DFT results

crystal; space group; system; functional; complex binding energy for (Si(Hf)-V(O))′′′′ formed from Si(Hf)′′ + V(O)′′ (positive means attraction) [eV]
HfO₂; Pca2₁, #29; V(O)–Si(Hf) center; DFT-HSE06; 1.33